Pbcn Hf$_{0.5}$Zr$_{0.5}$O$_2$ (011) slab in vacuum (8 cation layers), indexed on a 4.9 × 5.7 × 5.2 Å cell, Hf and Zr in alternate planes, with 3 H2O taken up on each face per 38 Å² cell / r2SCAN+rVV10 (remark: not checked against measurements; sensitive to the arrangement of H) / effective coordination number in cation layer 7 (counted from the face with the higher vacuum level): 5.7 / effective coordination number in cation layer 8 (counted from the face with the higher vacuum level): 5.6